Computed values

According to r2SCAN+rVV10, a Si atom (bonded to O and 3 C) of intact adsorbed SiMe3(OMe) on uncovered (110) face of tungsten (areal coverage of 0.88 per square nanometer) has a bond distance R(Si–O) of 1.72 angstrom, a d_min(Si–C) of 1.85 angstrom, a Si-C bond length (max) of 1.87 angstrom and a height h above the top non-H atom of the adsorbate-free slab of 3.6 angstrom.

According to PBEsol, H atom adsorption on the (100) surface of Cu (Fm-3m) (H adsorbed in the middle of the terrace on unreconstructed vicinal (9 -1 1), binding to 4 terrace Cu, 11.4 Å wide terraces, one H every 7.6 Å along the [011] step direction) has a vertical distance above the unrelaxed terrace plane of 0.53 angstrom and a shortest H-Cu interatomic distance of 1.85 angstrom.

According to RPBE ΔSCF on r2SCAN+rVV10 geometries, a surface Ni atom (bonded to 5 Si, and to Si of the adsorbate; 1.4 Å below the adsorbate-free surface's top heavy atom) beside reacted SiH2 (split into SiH (on Ni and Si) and H (on Ni)) on pristine (010) facet of Pnma NiSi (smallest lattice constant b) (areal coverage of 0.89 per square nanometer) (remark: its lab check passed, but had no case like this; the thin slab distorts; the surface is metastable, as it has a lower form; other products may be lower) has a ΔBE(Ni 2p3/2) vs. the substrate peak of -0.27 eV.

According to r2SCAN+rVV10, atomic H adsorbed on α-cristobalite SiO2(101) with 4.9 Si-CH3 per nm² (surface concentration 0.61E14 cm-2) (remark: not checked against measurements; at best metastable, as a reacted form is lower in r2SCAN+rVV10) has an electronic adsorption energy ΔE_ads, exothermic negative of -0.10 eV and an adsorption energy using one-half the total energy of free H2 as the zero of 2.23 eV.

At the r²SCAN level, an O atom (bonded to 1 In, 1 Ga and 1 Zn; to 2 In, 1 Ga and 1 Zn without the defect; 3.18 Å from the defect) at an O vacancy holding one H (charge -1; as H on metal; the missing O was bonded to 2 In, 1 Ga and 1 Zn; nearest metals In at 2.0 Å, Zn at 2.0 Å, Ga at 2.5 Å, In at 2.6 Å and Zn at 3.1 Å) in amorphous indium gallium zinc oxide with an atomic ratio of In:Ga:Zn = 1:3:6 (remark: not checked against measurements; a learned potential made the glass; the structure isn't a minimum in HSE06; metals trap two of the electrons, and in HSE06 such forms are almost never as stable as charge +1; includes a lasting rearrangement of the glass; without the cell's charged background, about 0.2 eV higher per unit of positive charge; with the core hole its sign may differ) shows an initial-state chemical shift of the O 1s binding energy from its mean in the defect-free film of 0.35 eV and an initial-state ΔBE(O 1s) vs. the same atom without the defect of -0.32 eV.

At the optB88-vdW//rev-vdW-DF2 level, the reaction SiF2CH3* → SiFCH3* + F* on Si-terminated C49-TiSi2(021) (axes a < c < b) (remark: the same calculation in rev-vdW-DF2 missed its lab check) shows a forward barrier Ea,fwd, referenced to the adsorbed reactant of 0.83 eV.

According to PBE0-D3(BJ), the gas-phase reaction Ru(Me-amd)3 + H2O → Ru(OH)(Me-amd)2 + HMe-amd (Me-amd: N,N'-dimethylacetamidinato) has a modulus of the imaginary harmonic frequency of the transition structure of 161 cm⁻¹, a r‡(O···H), breaking of 0.993 angstrom, a r‡(Ru···N), breaking of 2.654 angstrom, a transition-state N-H bond length (bond being formed) of 1.731 angstrom and a transition-state Ru-O bond length (bond being formed) of 2.630 angstrom.

At the RPA@PBEsol//r2SCAN+rVV10 level, SiCl4 adsorption on Ge(100)-2×1 with a single Cl on each atom of every dimer (molecularly adsorbed at 0.78 per nm²) (remark: not checked against measurements) shows an electronic adsorption energy ΔE_ads, exothermic negative of -0.23 eV.